DFT results

NaLiBe2As2 (P-3m1), (11-20) surface, 9.5 Å film | PBEsol | calculated bandgap: 1.27 eV
SrSn<sub>2</sub>Te<sub>3</sub> (Immm) | LDA | calculated bandgap: 0.78 eV
Ag9Cu (P4/m) | BEEF-vdW | calculated bandgap: 0.00 eV
potassium hydrosulfide(100) (Cmcm), 9.3 Å film | PBEsol | calculated bandgap: 3.20 eV
ZrCoBC (P4/nmm) | HSE06 | calculated bandgap: 0.00 eV
Sn<sub>3</sub>Ge<sub>5</sub>Te<sub>8</sub> (Cm) | HSE06 | calculated bandgap: 0.36 eV
Ga2Si2O7 (C2/m) | HSE06 | calculated bandgap: 5.73 eV
MgIn<sub>2</sub>SnO<sub>6</sub> (R3) | DD-r²SCANH | calculated bandgap: 4.35 eV
InGaAlP3 (Cc) | HISS | calculated bandgap: 2.58 eV
MgLaIr2Ge2 (P-3m1) | HSE06 | calculated bandgap: 0.00 eV
Sc<sub>3</sub>HfPd<sub>4</sub>(11-20) (R-3m), 11.6 Å film | HISS | calculated bandgap: 0.00 eV
HfNbTaTiC<sub>4</sub> (P-1) | PBEsol | calculated bandgap: 0.00 eV
CsCl-type RhGa(110), 8.5 Å film | PBEsol | calculated bandgap: 0.00 eV
Zr<sub>4</sub>Ta<sub>2</sub>Si<sub>4</sub>C (C2/m) | SCAN | calculated bandgap: 0.00 eV
BeCdSe<sub>2</sub>(110) (I-42d), 8.0 Å film | HLE16 | calculated bandgap: 3.08 eV
B19 MoRh(100), 13.1 Å film | HSE03 | calculated bandgap: 0.00 eV [observed: bulk MoRh (phase not stated): band gap = 0 eV (a metal, no gap)]
ZrTi2Re8Al (P3m1) | HSE06 | calculated bandgap: 0.00 eV
InSbTe<sub>2</sub> (P2<sub>1</sub>/m), 2D slab, 2 layers | BEEF-vdW | calculated bandgap: 0.00 eV
PtAuGa<sub>2</sub>, thin (110)-oriented layer, about 9 Å thick (on the ordered crystal's own axes), with Zn for the outermost Ga | HSE06 | calculated bandgap: 0.00 eV
rhombohedral nickel carbide | AM05 | calculated bandgap: 0.00 eV
Pb<sub>2</sub>STe, 2D slab | HSE06@PBE | calculated bandgap: 1.49 eV
BaSr<sub>3</sub>Cu<sub>2</sub> (C2/m) | vdW-DF2 | calculated bandgap: 0.00 eV
Hf<sub>2</sub>Co<sub>6</sub>B, thin (111)-oriented layer, about 9 Å thick (on the ordered crystal's own axes), with Fe for the outermost Co | HSE06 | calculated bandgap: 0.00 eV
MgPb<sub>3</sub>S<sub>3</sub>Se(010) (Cm), 4.1 Å film | r²SCAN+rVV10 | calculated bandgap: 2.47 eV